Within r2SCAN meta-GGA, trigonal N<sub>3</sub>RbS<sub>4</sub>Sc<sub>6</sub> in P-3m1, trigonal is found to have an incompressibility of 114 GPa.

monoclinic N<sub>5</sub>Ti<sub>6</sub> in C2/m, monoclinic was studied in r2SCAN meta-GGA, where its incompressibility equals 247 GPa.

Within r2SCAN+rVV10, orthorhombic antiperovskite OSiSr<sub>3</sub> is found to have an incompressibility of 52 GPa.

Within r2SCAN meta-GGA, hexagonal B<sub>3</sub>O<sub>6</sub>Sc in P6<sub>3</sub>/m, hexagonal is found to have an incompressibility of 30 GPa.

orthorhombic Mg<sub>7</sub>O<sub>15</sub>V<sub>8</sub> in Immm, orthorhombic was studied in r2SCAN meta-GGA, where its incompressibility equals 180 GPa.

Within r2SCAN+rVV10, cubic In<sub>2</sub>NaPt in Fm-3m, cubic is found to have an incompressibility of 88 GPa.

Within r2SCAN meta-GGA, hexagonal N<sub>10</sub>Pb<sub>2</sub>S<sub>3</sub>Sc<sub>14</sub> in P-6m2, hexagonal is found to have an incompressibility of 129 GPa.

rhombohedral B<sub>4</sub>C<sub>2</sub>LaPa in R-3m, rhombohedral was studied in r2SCAN meta-GGA, where its incompressibility equals 173 GPa.

Within r2SCAN+rVV10, monoclinic CaHNaO in P2<sub>1</sub>/m, monoclinic is found to have an incompressibility of 56 GPa.

monoclinic antimony monoiodide in C2/m, monoclinic was studied in r2SCAN+rVV10, where its incompressibility equals 16 GPa.

Within r2SCAN+rVV10, Nd2Ge2O7 in Fd-3m is found to have an incompressibility of 207 GPa.

Within r2SCAN meta-GGA, rhombohedral Ba<sub>6</sub>MnNb<sub>4</sub>O<sub>18</sub> in R-3m, rhombohedral is found to have an incompressibility of 129 GPa.